At the r²SCAN + spin-orbit coupling level, electron carriers in monoclinic MgO$_{8}$S$_{2}$Sn in C2/m shows a Seebeck coefficient at 900 K (doping 1e+18 per cm³) of -761 μV/K, a Seebeck coefficient at 900 K (doping 1e+19 per cm³) of -563 μV/K, a Seebeck coefficient at 900 K (doping 1e+20 per cm³) of -365 μV/K and a Seebeck coefficient at 900 K (doping 1e+21 per cm³) of -169 μV/K.